Calculated properties

crystal; space group; system; functional; remark; result
orthorhombic KCuSc2Te4 (potassium copper scandium telluride); Cmcm; -; r²SCAN+rVV10; -; formation energy per atom -1.2 eV per atom
rhombohedral LiHfCN3; R-3m; -; r²SCAN; -; formation energy per atom -1.1 eV per atom
rhombohedral Zr9Pb2C8 (zirconium lead carbide); R-3m; -; r²SCAN+rVV10; -; total magnetic moment per atom 0.0 μB/atom
orthorhombic SrAl2Se4 (strontium aluminum selenide); Cccm; -; PBEsol, at the ground state's structure; -; predicted Ce³⁺ 5d level position below the host CBM 1.39 eV
LiYPd2; Fm-3m; (331) surface; r²SCAN; -; specific surface energy 1.1 J/m^2
1-µm-thick AlGa3As4 layer doped at 1 × 10¹⁵ cm⁻³; -; -; GGA-PBEsol; -; formation energy relative to the binaries 3.4 meV per atom
rhombohedral NaSr3NbO6 (sodium strontium niobium oxide); R-3c; -; r²SCAN; -; formation energy per atom -3.0 eV per atom
NaSrErF6; P3; -; r²SCAN; -; cell volume per atom 13 Å^3/atom
cubic intermetallic ZrCu4In; F-43m; -; r²SCAN; -; "volumetric mass density 8.76 g cm⁻³; decomposition energy ΔEd (compound minus competing phases) 28 meV per atom; cohesive energy 4.10 eV per atom; DOS(EF) 0.55 per eV per atom"
orthorhombic NbRhSb (niobium rhodium antimonide); Pnma; -; r²SCAN+rVV10; -; "volumetric mass density 9.98 g cm⁻³; decomposition energy ΔEd (compound minus competing phases) 191 meV per atom; cohesive energy 5.53 eV per atom; DOS(EF) 0.38 per eV per atom"
GaAs doped to 10^20.7 cm⁻³ with zinc, grown at 1000 °C in 10^−1 bar of hydrogen with the anion chemical potential a fraction 0.69 of the way from the anion-poor to the anion-rich limit, and subsequently annealed at 550 °C; -; -; HSE (33% exact exchange) defect energies in mass action; in holes, at the solubility limit; log10 of the doping limit per cubic centimeter 20.33
orthorhombic Ca4Bi2Te (calcium bismuth telluride); Pbam; -; r²SCAN+rVV10; -; "volumetric mass density 4.81 g cm⁻³; decomposition energy ΔEd (compound minus competing phases) 110 meV per atom; cohesive energy 3.56 eV per atom"